DFT results

According to rev-vdW-DF2, the step in which surface-bound Al(N(CH3)2)2 and RuCl2(CO)3 react to leave Al(N(CH3)2)2Cl and RuCl(CO)3 bound to the (110) face of RuAl terminated by aluminum and ruthenium (remark: the barrier may be too low, as DFT didn't follow the whole path) has a Ru–Cl distance in the transition state, breaking bond of 2.42 Å, a length of the forming Al-Cl bond in the transition state of 3.39 Å, a magnitude of the TS imaginary frequency with the slab atoms held fixed of 96 cm-1, a net Bader charge of the adsorbate at the transition state of -2.42 e and an E_ZPE(TS) − E_ZPE(IS) of -0.02 eV.